Simulation summary

Compound & Space group & Theory & Result \\
\hline
calcium copper zinc silicide CaCuZnSi2 & I-4m2 & r2SCAN & unscreened Drude ħω_p 4.96 eV; smallest principal Drude plasma energy ħω_p 4.45 eV; lowest volume plasmon energy Ep 15.31 eV; solar absorptance αs (opaque) 50 %; light transmittance τv of a 10 nm layer 31 %; hyperbolic window width 0.00 eV \\
YbAgO2 & R-3m & r2SCAN & Pugh's ductility index (B/G) 3.87; longitudinal elastic wave velocity (vl) 4.42 km s⁻¹; shear-wave speed cs 1.94 km s⁻¹; mean sound velocity vm 2.19 km s⁻¹; Debye temperature (ΘD) 260 K; minimum lattice thermal conductivity 0.73 W/(m K) \\
YAu2Zn6 & P4/mmm & r2SCAN & ρλ product along the least favorable axis 13.1 ×10⁻¹⁶ Ω m² \\
rubidium sodium plutonium oxide Rb2NaPu3O12 & R-3m & HSE06 & computed E_gap 2.48 eV \\